DFT results

Q: What does r²SCAN give for tantalum nitride in P-6m2 (structure type WC, [0001] tensile test with a constant 2 GPa equal triaxial tensile prestress, otherwise relaxed, stress and strain zeroed after prestressing) (remark: past the first instability in r2SCAN)?
A: The enthalpy change ΔH at a tensile strain of 17.5% is 624.7 meV atom⁻¹, the enthalpy change ΔH at a tensile strain of 20% is 785.6 meV atom⁻¹, the enthalpy change ΔH at a tensile strain of 22.5% is 957.0 meV atom⁻¹, the enthalpy change ΔH at a tensile strain of 25% is 1137.0 meV atom⁻¹, the enthalpy change ΔH at a tensile strain of 27.5% is 1323.5 meV atom⁻¹ and the enthalpy change ΔH at a tensile strain of 30% is 1514.6 meV atom⁻¹.

Task: estimate the r²SCAN result for silicon in Fd-3m (relaxed [100] tensile loading at a fixed hydrostatic pressure of −2 GPa, stress and strain measured from equilibrium at that pressure).
Answer: enthalpy change ΔH at a tensile strain of 1% 0.9 meV atom⁻¹, enthalpy change ΔH at a tensile strain of 2.5% 5.4 meV atom⁻¹, enthalpy change ΔH at a tensile strain of 5% 21.6 meV atom⁻¹, enthalpy change ΔH at a tensile strain of 7.5% 48.6 meV atom⁻¹, enthalpy change ΔH at a tensile strain of 10% 86.2 meV atom⁻¹ and enthalpy change ΔH at a tensile strain of 12.5% 134.0 meV atom⁻¹